At the PBEsol level, a neutral H interstitial in LiLuTe2 (P-3m1) (36-atom cell, from the pure elements) shows a formation enthalpy of 1.0 eV.

According to PET-OMat-S (machine-learned potential), a neutral Ni vacancy in Hf3Ni4Si4 (Immm) (33-atom cell, from the pure elements) has a formation enthalpy of 1.8 eV.

At the PBEsol level, neutral V_Tl (4-fold site) in Tl2CuAsO4 (No. 4) (vs. pure elements, 32 atoms/cell) shows a formation enthalpy of 1.8 eV.

At the rVV10 level, neutral V_Ge (site 1 of 2) in ordered Ge0.75Si0.25C (No. 187) (vs. pure elements, 32 atoms/cell) (remark: doubtful) shows a formation enthalpy of 6.5 eV.

According to PET-OMat-S (machine-learned potential), neutral V_B (site 2 of 2) in huntite-type YbAl3B4O12 (vs. pure elements, 40 atoms/cell) has a formation enthalpy of 10.3 eV.

At the HSE06 level, neutral Y_i in SrY2Al9 (No. 166) (vs. pure elements, 48 atoms/cell) (remark: doubtful: it includes the strain energy of another functional's geometry) shows a formation enthalpy of 3.2 eV.

At the N12 level, neutral V_Mn (site 1 of 2) in Mn3PtN (No. 115) (vs. pure elements, 40 atoms/cell) (remark: doubtful: it includes the strain energy of another functional's geometry) shows a formation enthalpy of 2.0 eV.

At the r2SCAN level, a neutral O interstitial in YFe4Ni8 (C2/m) (26-atom cell, from the pure elements) shows a formation enthalpy of -1.7 eV.